DFT results

formula, method, "d_TS(Ir-I), breaking bond [Å]", "imaginary frequency of the transition state (magnitude, rigid slab) [cm^-1]", Bader charge on the adsorbate in the transition state (net) [e], zero-point vibrational energy correction to the forward reaction barrier [eV]
*IrI₂ → *IrI + *I over Ir(111), rev-vdW-DF2, 3.05, 33, -0.07, -0.01